Compound & Space group & Case & Theory & Remark & Result \\
\hline
low-density amorphous InGaZnO₄ (5.24 g/cm³) & - & Ga atom (bonded to 4 O; 3.78 Å from the defect) at an O vacancy holding one H (charge -1; as H on metal; the missing O was bonded to 2 Ga and 1 Zn; nearest metals Ga at 1.7 Å, Ga at 1.8 Å, Zn at 3.1 Å, Zn at 3.3 Å and In at 3.4 Å) & LAK on r2SCAN geometries & such values missed their lab check; a learned potential made the glass; metals trap two of the electrons, and in HSE06 such forms are almost never as stable as charge +1 & ⁷¹Ga C_Q -14.1 MHz \\
the aqueous oxidation of the Si-H bond of Si(GeH3)F2-H (a cluster model of SiGe) by peracetic acid & - & 3 further explicit waters, etchant at 1 mol/L, multistep oxidation & ωB97M-V/SMD//B3LYP-D4 & this method missed its lab check & gas-phase electronic term ΔE‡_gas of the Gibbs energy of activation at 25 °C 75.8 kJ/mol; continuum solvation term of the activation Gibbs energy ΔG‡ at 25 °C -55.8 kJ/mol; ZPE contribution to ΔG‡ at 25 °C 1.0 kJ/mol; thermal enthalpy correction to ΔG‡ (excluding ZPE) at 25 °C -0.6 kJ/mol; −TΔS contribution to ΔG‡ at 25 °C 55.2 kJ/mol \\
pair of neutral He and Ne atoms in vacuum & - & lowest electronic state found, the interaction energy over the bare nuclei's repulsion & scalar-relativistic r2SCAN & this method missed its lab check on noble gases' repulsion below 80 eV & screening function of the repulsive pair potential at 1.2 Å 0.0188; screening function of the repulsive pair potential at 1.3 Å 0.0133; screening function of the repulsive pair potential at 1.4 Å 0.00931; screening function of the repulsive pair potential at 1.5 Å 0.00647; screening function of the repulsive pair potential at 1.6 Å 0.00445; screening function of the repulsive pair potential at 1.8 Å 0.00206 \\
Ru & P6₃/mmc & Ag solute–vacancy exchange jump into a neighboring Ru site, 2.7 Å jump with fractional vector 1, 1, 0 & GGA-PBEsol & not checked against measurements & activation barrier for the jump 1.48 eV \\
bare wurtzite ZnO(10-10) & - & ordered monolayer of the thiol C18H38S (R-SH → RS* + H*, R = octadecyl, H* on a surface anion), 3.98 molecules per nm², 2 per cell & BEEF-vdW on rev-vdW-DF2 geometries & not checked against measurements & energy of reaction per attached molecule starting from the unfunctionalised substrate and the gas (negative if downhill) -2.78 eV \\
the reaction Al(C2H5)2F* → Al(C2H5)2* + F* on Al-terminated RuAl(100) & - & - & optB88-vdW//rev-vdW-DF2 & the same calculation in rev-vdW-DF2 missed its lab check & activation barrier relative to the adsorbed reactant 0.98 eV; transition-state energy referenced to the vapor-phase reactant -1.15 eV \\
surface-hydroxylated (0001) α-Al₂O₃ (areal density of bridging OH = 15.3 nm⁻²) & - & Al atom (bonded to 3 C, and to O of the surface) of intact adsorbed AlEt3, coverage 0.73 per nm² & r2SCAN+rVV10 & - & smallest bonded Al–C distance 2.00 Å; largest bond length d(Al–C) 2.01 Å; adsorbate–substrate bond distance d(Al–O) 1.94 Å; vertical offset Δz from the highest non-H atom of the pre-adsorption surface 2.1 Å \\
reaction WBr₄⁺(g) → WBr₃(g) + Br⁺(g) & - & - & ωB97M-V//ωB97X-D3(BJ) & not checked against measurements & dissociation energy (T = 0 K) 6.85 eV \\
lone Sb atom on a substrate-free h-BN monolayer having a single vacancy at an B site & - & - & rev-vdW-DF2 on r2SCAN+rVV10 geometries & the same calculation in r2SCAN+rVV10 missed its lab check & binding energy at the most stable site, relative to the free atom (positive = bound) 8.39 eV; ΔE_min (ref. adatom on pristine sheet) -8.22 eV \\
gas-phase reaction AlH2Et → AlH3 + C2H4 & - & - & ωB97M(2)//PBE0-D3(BJ) & the same calculation in ωB97M-V missed its lab check & ΔH^‡(298 K), single step 124.4 kJ/mol \\
In-Ga-O in the amorphous phase (In:Ga at. ratio 1:1) & - & Ga atom (bonded to 4 O; 3.34 Å from the defect) at interstitial H (charge +1; as a hydroxyl; nearest metals Ga at 2.4 Å, In at 2.7 Å, In at 2.8 Å, Ga at 3.1 Å and Ga at 3.3 Å) & r²SCAN & such values missed their lab check; a learned potential made the glass; the sign means little, as η is near 1 & ⁷¹Ga C_Q -3.9 MHz; EFG asymmetry parameter η 0.91 \\
diamond cubic Si & - & defect pair of a substitutional aluminum dopant and a hydrogen interstitial defect, charge 0, Cs symmetry, local vibrational mode: the 2nd highest of 2 & r²SCAN & less sure, as it changed much in a smaller cell & harmonic frequency ω 762 1/cm; harmonic LVM frequency ω after D-for-H substitution at the defect 591 1/cm; harmonic LVM frequency ω with one ³⁰Si instead of ²⁸Si at a distance of 1.51 Å from the defect H atom 760 1/cm \\
bare Mo(110) surface & - & C atom (bonded to 2 H and 2 C) of intact adsorbed (2,4-dimethylpentadienyl)(ethylcyclopentadienyl)ruthenium, coverage 0.89 per nm² & r2SCAN ΔSCF on r2SCAN+rVV10 geometries & not checked against measurements; partly dissociated, with a bond stretched by over 18%; the hole is probably overscreened in this small cell; a charge-transfer final state, so the main line may lie higher & core-level C 1s binding-energy shift (relative to C bonded to 2 H and 2 C in gaseous Ru(EtCp)(dmpd), after adding the adsorbate-free surface's work function) -0.12 eV; final-state (screening) part of the C 1s shift (relative to C bonded to 2 H and 2 C in gaseous Ru(EtCp)(dmpd), after adding the adsorbate-free surface's work function) -1.51 eV \\
gas-phase reaction Mo(NtBu)2(NH2)2 → Mo(NtBu)2(NH2) + NH2 & - & - & a collision-limit estimate on CCSD(T)//PBE0-D3(BJ) & not checked against measurements & common logarithm of an upper bound on the high-pressure-limit rate constant in s⁻¹ at 200 °C -19.6; common logarithm of an upper bound on the high-pressure-limit rate constant in s⁻¹ at 300 °C -13.0; common logarithm of an upper bound on the high-pressure-limit rate constant in s⁻¹ at 400 °C -8.3 \\
gas-phase reaction [LiMe]2 → 2 LiMe & - & - & r2SCAN-D4//PBE0-D3(BJ) & - & enthalpy of dissociation at 298 K 185.4 kJ/mol \\
β-Si3N4(0001) with 6.0 OH and 6.0 NH per nm² & - & reaction O-[C3H9Si]* + HfCl4 → O-HfCl3* + [C3H9Si]Cl at a full inhibitor layer of (dimethylamino)trimethylsilane (bound by SiMe3(NMe2) + H* → SiC3H9* + C2H7N; 2.0 per nm²), 1.50 nm² cell, gas at 10 Pa & transition-state theory on r2SCAN+rVV10 & not checked against measurements; the slab has a lower form; with estimated vibrations & lg(A/s⁻¹) for the forward reaction of the adsorbed reactant, T = 250 °C 11.5; log10(k/s⁻¹) from the adsorbed state at 250 °C -5.9 \\